Simulation summary

| Compound | Space group | Case | Functional | Remark | Result |
|---|---|---|---|---|---|
| 4H-CSi | - | Si-vacancy-assisted migration of Si-site Bi, path: the lowest for long-range travel within one plane, charge -2 | r²SCAN | a rival form or path lies close; the supercell may bias an open shell's anisotropy; not checked against measurements | strain derivative of the migration barrier for biaxial strain in the (001) plane (tensile positive) 65 meV/%; minimum strain derivative of the migration barrier over orientations, uniaxial stress along [100] (tensile strain positive) -59 meV/%; largest (most positive) strain coefficient of the migration energy among orientations, under uniaxial tension along [100] 192 meV/% |
| monoclinic HfO₂ | - | Ru diffusing interstitially, path: the lowest for long-range travel within one plane, charge +1 | GGA-PBEsol | the supercell may bias an open shell's anisotropy; not checked against measurements | strain derivative of the migration barrier for biaxial strain in the (001) plane (tensile positive) 27 meV/%; strain coefficient of the migration energy under uniaxial tension along [100] -88 meV/% |
| GaN | - | Fe diffusing interstitially, path: the lowest for long-range travel within one plane, charge +2 | GGA-PBEsol | the supercell may bias an open shell's anisotropy; not checked against measurements | strain derivative of the migration barrier for biaxial strain in the (001) plane (tensile positive) -32 meV/%; minimum strain derivative of the migration barrier over orientations, uniaxial stress along [100] (tensile strain positive) -24 meV/%; largest (most positive) strain coefficient of the migration energy among orientations, under uniaxial tension along [100] 7 meV/% |
| ordered Hf₀.₅Zr₀.₅O₂ | Pc | Cr diffusing interstitially, an ordered alloy, path: the lowest for long-range travel along one line, charge +3 | GGA-PBEsol | a rival form or path lies close; the supercell may bias an open shell's anisotropy; not checked against measurements | strain derivative of the migration barrier for biaxial strain in the (001) plane (tensile positive) 58 meV/%; strain coefficient of the migration energy under uniaxial tension along [100] 37 meV/% |
| bixbyite In₂O₃ | Ia3̄ | In-vacancy-assisted migration of In-site Fe, path: the lowest for long-range travel, charge -3 | HSE | a rival form or path lies close; the supercell may bias an open shell's anisotropy; not checked against measurements | dE_m/dε for in-plane biaxial strain, (001) plane (ε > 0 in tension, min. over orientations) -67 meV/%; maximum ∂Em/∂ε_biax over orientations, (001) plane, tensile strain positive 88 meV/%; minimum strain derivative of the migration barrier over orientations, uniaxial stress along [110] (tensile strain positive) -51 meV/%; largest (most positive) strain coefficient of the migration energy among orientations, under uniaxial tension along [110] 95 meV/% |